Calculated properties

Q: What does r²SCAN+rVV10 give for the band of the C-C stretch of CH3 bonded to C (mixed with the rock of CH3 bonded to C; bend of CH bonded to two C and Ru; one mode per cell) at the reacting site after the step O-H* + Ru(EtCp)(dmpd) → O-Ru(EtCp)* + Hdmpd (dmpd = 2,4-dimethylpentadienyl) on α-cristobalite SiO2(101) with 4.9 single silanols per nm² (1.6 nm² cell) (remark: the product may have lower forms)?
A: The share of the assigned vibration in the band is 42 %.